* C₁₀H₁₈Br₂N₄Te₂Sn (P1̄): HSE12 calculated VBM–CBM gap 4.07 eV
* HfZrSnS6 (R-3), on the lattice of HfZrSnSe6: HSE06+D3(BJ) calculated Eg^dir 1.558 eV
* ordered Pd₂Al₁.₅Ga₁.₅ (P2/c): DFT (r2SCAN) heat of formation -0.68 eV per atom
* Fe1 Lu3 Mn1 O14 Sb3 (R3̄m): PET-OMat-S (machine-learned potential) (remark: not the ground state; without LO-TO splitting) highest phonon wavenumber at q = 0 (without LO–TO splitting) 781 cm-1